{"formula": "GaN(10-10), with one F on each top Ga and one H on each top N", "case": "surface Ga atom (bonded to 3 N, and to Cl of the adsorbate; 1.6 Å below the adsorbate-free surface's top heavy atom) beside reacted HfCl4 (turned into Cl4FHf (with F from the slab, on F and Ga)), coverage 1.01 × 10¹⁴ cm⁻²", "xc": "r²SCAN on r²SCAN+rVV10 geometries", "remark": "other products may be lower", "ground-state q_Bader(Ga) [e]": 1.62, "Bader charge on core-ionised Ga, counting the hole's positive charge [e]": 1.94}
{"formula": "β-Ga2O3", "sg": "C2/m", "case": "Li on Ga's site next to interstitial H, charge -1, on the Ga site with 4 O at 1.84 to 1.87 Å", "xc": "DFT (r2SCAN)", "average net Bader charge of 2 gallium atoms at a distance of 3.6 Å from the defect centre [e]": 1.90, "average net Bader charge of 2 oxygen atoms at a distance of 3.7 Å from the defect centre [e]": -1.31, "average net Bader charge of 2 gallium atoms at a distance of 4.0 Å from the defect centre [e]": 1.98}
{"formula": "Ga-atom interstitial in amorphous SiCN:H film material with hydrogen concentration of 21 at.%", "case": "net charge 0, mean of the cells", "xc": "DFT (r2SCAN)", "remark": "the glass is a bond-switching model; the guest binds to a flaw of the glass in some cells", "Q_Bader(Ga) at the initial minimum of the migration path [e]": 0.70, "deformation energy of the glass, initial site of the hop [eV]": 0.50}
{"formula": "amorphous InGaZnO₄ with a surface OH density of 6.9 nm⁻²", "case": "surface Ga atom (bonded to 3 O, and to N of the adsorbate; 0.9 Å below the adsorbate-free surface's top heavy atom) beside the adsorbed product of the step O-H* + O-W(NtBu)2(NMe2)* → (O)2W(NtBu)2* + HNMe2 (earlier: W(NtBu)2(NMe2)2 binds at O-H and loses NMe2 as HNMe2), coverage 0.86 × 10¹⁴ cm⁻²", "xc": "r²SCAN on r²SCAN+rVV10 geometries", "remark": "one small patch, and a learned potential made the glass; the surface is metastable, as it has a lower form; the product may have lower forms", "ground-state q_Bader(Ga) [e]": 1.79, "Bader charge on core-ionised Ga, counting the hole's positive charge [e]": 2.14}
{"formula": "zinc-blende GaP", "sg": "F-43m", "case": "Cd on Ga's site next to O on P's site, charge -2", "xc": "DFT (r2SCAN)", "average net Bader charge of 2 gallium atoms at a distance of 2.5 Å from the defect centre [e]": 1.05, "net atomic charge from Bader analysis for one Ga atom 2.6 Å from the center of the defect [e]": 0.45, "net atomic charge from Bader analysis for one P atom 2.9 Å from the center of the defect [e]": -0.79, "average net Bader charge of 2 phosphorus atoms at a distance of 3.4 Å from the defect centre [e]": -0.81, "average net Bader charge of 2 phosphorus atoms at a distance of 3.7 Å from the defect centre [e]": -0.80, "net atomic charge from Bader analysis for one P atom 3.8 Å from the center of the defect [e]": -0.82}
{"formula": "one Ga atom on suspended single-layer 1H-WSe₂ with one O substituting for Se on the upper side", "case": "adsorption site on approach from below", "xc": "r²SCAN+rVV10", "Bader charge on the Ga atom [e]": 0.59, "minimum Ga–Se distance [angstrom]": 2.73}
{"formula": "zinc-blende GaAs", "sg": "F-43m", "case": "N on As's site next to Sn on Ga's site, charge -1, atom: Ga with 1 N at 1.93 Å and 3 As at 2.45 to 2.55 Å, 1.9 Å from the defect", "xc": "DFT (r2SCAN)", "Ga Bader charge q (ground state) [e]": 0.92, "Δq_Bader(Ga) relative to the pristine bulk [e]": 0.25}
{"formula": "interstitial Ga atom in densified a-SiO₂", "case": "charge state +1, averaged over the lowest-energy site in each cell", "xc": "DFT (r2SCAN)", "remark": "the glass is a bond-switching model", "Bader charge on the Ga atom [e]": 0.87, "net magnetic moment (spin) [μB]": 0.0}
{"formula": "bare Co(0001)", "case": "Ga atom (in C2H6Ga; bonded to 2 C, and to 3 Co of the surface) of the adsorbed product of the step GaMe3 → GaMe2* + Me*, coverage 1.19 per nm²", "xc": "r²SCAN on r²SCAN+rVV10 geometries", "remark": "the product may have lower forms", "ground-state q_Bader(Ga) [e]": 0.82, "Bader charge on core-ionised Ga, counting the hole's positive charge [e]": 0.74, "adsorbate's uptake of Bader electrons in response to core ionisation (overstates the charge transfer)": 0.99}
{"formula": "wurtzite AlN", "sg": "P6₃mc", "case": "pair made of Ga at the Al position and a N monovacancy, charge +3, atom: Ga with 3 N at 1.86 to 1.87 Å, part of the defect", "xc": "DFT (r2SCAN)", "Ga Bader charge q (ground state) [e]": 1.47}
{"formula": "bixbyite In₂O₃", "case": "pair made of Ga at the In position and Si at the In position, charge +1, on the In site with 6 O at 2.13 to 2.23 Å, atom: Ga with 5 O at 1.91 to 2.18 Å, part of the defect", "xc": "DFT (r2SCAN)", "Ga Bader charge q (ground state) [e]": 1.94}
{"formula": "TaN", "sg": "P-6m2", "case": "interstitial Ga diffusion", "xc": "DFT (r2SCAN)", "Bader charge on Ga at the saddle point [e]": -0.08, "magnetic moment of Ga at the transition state [μB]": 0, "V_rel (saddle point) [Å^3]": 20.2, "d_min(Ga-N) at the TS [angstrom]": 1.73, "d_min(Ga-Ta) at the TS [angstrom]": 2.22}
{"formula": "alpha-Ge", "case": "pair made of a substitutional Ga impurity and a lattice vacancy, at the measured lattice, charge -1, atom: Ga with 3 Ge at 2.42 Å, part of the defect", "xc": "DFT (r2SCAN)", "remark": "the ground state's spin is unsure", "Ga Bader charge q (ground state) [e]": 0.36}
{"formula": "RhAl", "sg": "Pm-3m", "case": "Ga migration by the vacancy mechanism, on Rh's site, paired with a vacancy of Rh", "xc": "DFT (r2SCAN)", "Bader charge on Ga at the saddle point [e]": -0.85, "magnetic moment of Ga at the transition state [μB]": 0, "V_rel (saddle point) [Å^3]": 7.0, "d_min(Ga-Al) at the TS [angstrom]": 2.62, "d_min(Ga-Rh) at the TS [angstrom]": 2.85}
{"formula": "substitutional gallium on an copper site in a-Cu₅₀Ta₅₀", "case": "average over sites", "xc": "DFT (r2SCAN)", "remark": "a learned potential made the glass", "Bader charge on the Ga atom [e]": -0.49, "volume enclosed by the zero-flux surfaces around Ga [Å^3]": 14.5, "local magnetic moment of Ga [μB]": 0, "first-neighbour distance of the Ga atom [angstrom]": 2.39}